A neutral Ba vacancy (site 1 of 2) in 4H-RuBaO3 [P63/mmc] (40-atom cell, from the pure elements) was studied in GGA-PBEsol, where its E_form equals 5.62 eV.
Within GGA-PBEsol, a neutral Si vacancy (site 3 of 5) in SnSi5C6 [P3m1] (48-atom cell, from the pure elements) is found to have an E_form of 7.13 eV.
A neutral Ir vacancy in IrSrO3 [Cmcm] (30-atom cell, from the pure elements) was studied in RPBE (remark: doubtful: it includes the strain energy of another functional's geometry), where its E_form equals 1.90 eV.
A neutral Al-on-As antisite (site 6 of 6) in In2Ga3AlAs6 [P1] (24-atom cell, from the pure elements) was studied in GGA-PBEsol (remark: doubtful), where its E_form equals 2.78 eV.
Within WC, a neutral W vacancy in W2B [I4/mcm] (under -2% of biaxial strain in the (001) plane, 24-atom cell, B-rich) (remark: doubtful: it includes the strain energy of another functional's geometry) is found to have an E_form of 2.38 eV.
Within rev-vdW-DF2, a neutral Mo-on-Se antisite defect (site 1 of 7) in ordered NbMoS0.5Se3.5 [P3m1] (36-atom cell, from the pure elements) is found to have an E_form of 4.70 eV.
The neutral Xe interstitial in α-BeBr2 (30-atom cell, Be-rich) was studied in r²SCAN (remark: doubtful: it includes the strain energy of another functional's geometry), where its E_form equals 2.43 eV.
A neutral Te vacancy in a sheet of HfSeTe (under +4.8% of biaxial strain in its plane, 36-atom cell, from the pure elements) was studied in WC (remark: doubtful: it includes the strain energy of another functional's geometry), where its E_form equals 2.44 eV.
Within PET-OMat-S (machine-learned potential), a neutral Si vacancy (site 2 of 2) in NbSiC2 [P3m1] (32-atom cell, from the pure elements) is found to have an E_form of 5.40 eV.
A neutral Al vacancy in AlScO3 [R3c] (40-atom cell, from the pure elements) was studied in r²SCAN (remark: doubtful: it includes the strain energy of another functional's geometry), where its E_form equals 12.66 eV.
A neutral As vacancy in ordered InP0.5As0.5 [P-4m2] (32-atom cell, from the pure elements) was studied in revPBE+D3(BJ) (remark: doubtful: it includes the strain energy of another functional's geometry), where its E_form equals 2.36 eV.
A neutral S vacancy in orthorhombic PdS2 (24-atom cell, Pd-rich) was studied in LDA (remark: doubtful: it includes the strain energy of another functional's geometry), where its E_form equals 1.94 eV.